First-principles data

A15 BiNb3, tin on the bismuth site, on 1 of 8 sublattice sites
functional: BEEF-vdW
density of states within about 0.4 eV of the Fermi level: 0.848 states/eV per atom

Zn7CdS5Se3 [P3m1, No. 156], antimony on the sulfur site (site 2 of 5), on 1 of 15 sublattice sites
functional: GGA-PBEsol
substitution energy: 2.79 eV

BiLuO4(001) [P21/c, No. 14], t_film = 7.6 Å
functional: SevenNet-0 (machine-learned potential)
surface energy: 0.91 J/m2

Bi6Se2S4Te3 [Cm]
functional: rev-vdW-DF2
formation energy: -0.37 eV/atom

NbSnPt2S8 [C2/m], neutral Pt-on-S antisite (site 2 of 4), 24-atom cell, from the pure elements
functional: r2SCAN meta-GGA
remark: doubtful: it includes the strain energy of another functional's geometry
formation energy: 1.28 eV

Zr6AuAg [I4/mmm], (100) surface, 11.2 Å film
functional: r2SCAN meta-GGA
surface energy: 1.70 J/m2

CuRh3Ti2 [P-3m1, No. 164], neutral missing rhodium atom (next to 3 Cu, 6 Rh and 5 Ti), cell size N_atoms = 36
functional: HSE06 hybrid DFT
density of states within about 0.4 eV of the Fermi level: 0.269 states/eV per atom

TaTiW2Mo2 [I4/mmm]
functional: MACE-MPA-0 (machine-learned potential)
shear modulus (Hill average): 95.16 GPa
Young's modulus (Hill average): 255.2 GPa
highest zone-centre vibration of the computed cell: 283.3 cm⁻¹
energy of mixing from TaW3Mo2 and TaTi3Mo2 in the P4/mmm structure: -47.51 meV/atom
Poisson's ratio (Hill average): 0.341
longitudinal speed of sound in a polycrystal: 5.426 km/s